DFT-HSE06 predicts that C-on-Si substitution near the SiO2/4H-SiC interface in polar-face model 3 (1.7 Å into amorphous SiO2 from interface 1 (Si face, (0001), of 4H-SiC), site bonded to 4 O) (remark: one site in one model; one charge is only metastable; this method missed its lab check) has an ε(0/-1) − E_VBM, 4H-SiC of 4.34 eV, a depth of the 0/-1 charge transition level below the conduction band edge of 4H-SiC of -1.21 eV, a thermodynamic transition level ε(0/-1) relative to the valence band maximum of amorphous SiO2 of 6.92 eV, a CTL (0/-1) depth below the a-SiO2 CBM of 0.56 eV, an ε(0/-2) − E_VBM, 4H-SiC of 3.33 eV and a depth of the 0/-2 charge transition level below the conduction band edge of 4H-SiC of -0.19 eV.
TASK predicts that a Si vacancy near the interface of Al2O3 on 4H-SiC(0001) (0.8 Å into the 4H-SiC from interface 1, the Si face, (0001), of 4H-SiC against Al2O3, at a site bonded to 3 C + 1 O) (remark: one site in one model; a metastable level in HSE06; the defect moves or rebonds away from this site; the same calculation in HSE06 missed its lab check) has an ε(+2/+1) − E_VBM, 4H-SiC of 1.79 eV.